DFT results

Compound & Symmetry & Functional & Result \\
\hline
BaGa₂B₂O₇ & Cmcm, no. 63 & r2SCAN+U, at the ground state's structure & Ce(III) 5d level depth below EC (est.) 0.54 eV \\
Ho4GeSi3 & Pmm2 & r²SCAN & ρ 7.92 g/cm³; formation energy ΔEcp relative to the most competing phases 6 meV per atom; density of states at the Fermi level 0.44 per eV per atom \\